First-principles data

Q: What does r2SCAN meta-GGA give for Pd substituting for Cu in Zr2CuP in Amm2 (1 in 7)?
A: The energy of substitution is -0.35 eV.